Calculated properties

thermal (plasma-free) ALD of Ru on Ru(10-15), Ru(chd)(CO)3 + H2O chemistry, doses: 10 Pa for 2 s then 100 Pa for 10 s, with 5 s purges, chd: 1,3-cyclohexadiene by a mean-field microkinetic model on r²SCAN+rVV10//rev-vdW-DF2 (worse than guessing on published processes) (remark: this model missed its lab check; every site acts as a step edge in the model; the precursor already loosens a ligand as it lands; the model has no sink for the precursor's carbon, so any that stays limits growth; unlimited, CVD-like growth from an endless supply of gas, with solid C favoured) -> net areal density of Ru atoms added per cycle at 300 °C 3900 atoms/nm², net areal density of Ru atoms added per cycle at 400 °C 28000 atoms/nm²